First-principles data

AlB2-type NbB2 (P6/mmm), +1.2% biaxial strain in the (10-10) plane / DFT-PBEsol / density of electronic states g(E) within roughly 0.2 eV on either side of the Fermi level 0.353 states/eV per atom / average Fermi velocity 8.004 10⁵ m/s / strain energy per atom 5.117 meV/atom / ⟨σ∥⟩ (tension positive) 7.540 GPa
Co5Cu3 (#166) / WC / density of electronic states g(E) within roughly 0.2 eV on either side of the Fermi level 1.080 states/eV per atom / spin polarization near the Fermi level -71.72 % / largest atomic spin magnetic moment 1.610 μ_B
SrAuGe2 (#63), +1% equibiaxial strain in (001) / BLYP / density of electronic states g(E) within roughly 0.2 eV on either side of the Fermi level 0.371 states/eV per atom
Ca2PdAu3In2 (#156), +2% equibiaxial strain in (0001) / DFT-r2SCAN / density of electronic states g(E) within roughly 0.2 eV on either side of the Fermi level 0.452 states/eV per atom / strain energy per atom 7.783 meV/atom / ⟨σ∥⟩ (tension positive) 2.796 GPa
Ti3W (#71) / DFT-PBEsol / density of electronic states g(E) within roughly 0.2 eV on either side of the Fermi level 1.436 states/eV per atom / average Fermi velocity 2.712 10⁵ m/s / Hill-averaged shear modulus GH 50.43 GPa / polycrystalline Young's modulus (Hill) 135.4 GPa / Poisson's ratio (Voigt–Reuss–Hill average) 0.342 / longitudinal wave velocity of the polycrystalline aggregate 4.999 km s⁻¹
BaAu2AlSn (#129), at 2 gigapascals / rSCAN / density of electronic states g(E) within roughly 0.2 eV on either side of the Fermi level 0.515 states/eV per atom
MgLa2Co2 (#65) / DFT-r2SCAN / density of electronic states g(E) within roughly 0.2 eV on either side of the Fermi level 0.739 states/eV per atom / spin polarization near the Fermi level -21.56 % / largest atomic spin magnetic moment 1.354 μ_B
MgNi5 (#189) / DFT-PBEsol / density of electronic states g(E) within roughly 0.2 eV on either side of the Fermi level 1.400 states/eV per atom / spin polarization near the Fermi level -64.90 % / largest atomic spin magnetic moment 0.430 μ_B / MAE per atom (> 0 for easy axis) 0.027 meV/atom / Ku 0.385 MJ/m³ / orbital magnetic moment of the most magnetic element 0.034 μ_B
1T-VS2 / rev-vdW-DF2 / density of electronic states g(E) within roughly 0.2 eV on either side of the Fermi level 0.724 states/eV per atom / average Fermi velocity 3.169 10⁵ m/s / Hill-averaged shear modulus GH 37.81 GPa / polycrystalline Young's modulus (Hill) 90.75 GPa / single-crystal elastic constant C11 183.5 GPa / single-crystal elastic constant C12 31.46 GPa
C2CuN2Se2 (#12) / r2SCAN+D3(BJ) / density of electronic states g(E) within roughly 0.2 eV on either side of the Fermi level 0.216 states/eV per atom / spin polarization near the Fermi level -17.19 % / largest atomic spin magnetic moment 0.252 μ_B
Hg5Se4Te (#71) / DFT-PBEsol (remark: doubtful) / density of electronic states g(E) within roughly 0.2 eV on either side of the Fermi level 0.496 states/eV per atom
Sc2MnCuGa4 (#38) / DFT (LDA) / density of electronic states g(E) within roughly 0.2 eV on either side of the Fermi level 0.589 states/eV per atom / spin polarization near the Fermi level -36.66 % / largest atomic spin magnetic moment 2.346 μ_B
Nb4Mo3Ru (#47), +2% equibiaxial strain in (001) / DFT-r2SCAN / density of electronic states g(E) within roughly 0.2 eV on either side of the Fermi level 0.583 states/eV per atom / strain energy per atom 13.17 meV/atom / ⟨σ∥⟩ (tension positive) 6.351 GPa
PdNi5 (#189) / DFT-r2SCAN / density of electronic states g(E) within roughly 0.2 eV on either side of the Fermi level 1.455 states/eV per atom / spin polarization near the Fermi level -81.79 % / largest atomic spin magnetic moment 0.768 μ_B
B2 MnPd (Pm-3m), -1% biaxial strain in the (111) plane / WC (remark: not the ground state) / density of electronic states g(E) within roughly 0.2 eV on either side of the Fermi level 0.589 states/eV per atom / spin polarization near the Fermi level -55.48 % / largest atomic spin magnetic moment 3.763 μ_B / strain energy per atom 3.114 meV/atom / ⟨σ∥⟩ (tension positive) -3.204 GPa; vs measured: unstrained MnPd (P4/mmm): ordered moment = 4.4 μB (for Mn, neutron diffraction)
RuAg2CuO4 (#10), with the lattice vectors of FeAg2CuO4 / DFT-r2SCAN / density of electronic states g(E) within roughly 0.2 eV on either side of the Fermi level 0.371 states/eV per atom / spin polarization near the Fermi level -5.41 % / largest atomic spin magnetic moment 1.300 μ_B
WCoSi (#216) / DFT-PBEsol / density of electronic states g(E) within roughly 0.2 eV on either side of the Fermi level 1.389 states/eV per atom / average Fermi velocity 2.255 10⁵ m/s
BaAgGa3 (#107) / BLYP / density of electronic states g(E) within roughly 0.2 eV on either side of the Fermi level 0.420 states/eV per atom
PtCo4Ni3 (#156) / r2SCAN+rVV10 / density of electronic states g(E) within roughly 0.2 eV on either side of the Fermi level 0.983 states/eV per atom / spin polarization near the Fermi level -71.33 % / largest atomic spin magnetic moment 1.978 μ_B
Cu2AuGaSe4 (#121), +2% equibiaxial strain in (100) / vdW-DF2 (remark: doubtful: the average over energy may be far from the value at the Fermi level itself, and can even change the other way) / density of electronic states g(E) within roughly 0.2 eV on either side of the Fermi level 0.610 states/eV per atom
Al3GeN (#221), at 12 gigapascals / r2SCAN+SOC / density of electronic states g(E) within roughly 0.2 eV on either side of the Fermi level 0.273 states/eV per atom
V3B4 (#71) / DFT-HSE06 / density of electronic states g(E) within roughly 0.2 eV on either side of the Fermi level 0.278 states/eV per atom
PtNi3 (#139) / DFT-r2SCAN / density of electronic states g(E) within roughly 0.2 eV on either side of the Fermi level 1.193 states/eV per atom / spin polarization near the Fermi level -77.57 % / Hill-averaged shear modulus GH 93.95 GPa / polycrystalline Young's modulus (Hill) 247.6 GPa / single-crystal elastic constant C11 316.3 GPa / single-crystal elastic constant C12 181.0 GPa
HfCuGa2 (#63), at 4 gigapascals / DFT-r2SCAN / density of electronic states g(E) within roughly 0.2 eV on either side of the Fermi level 0.420 states/eV per atom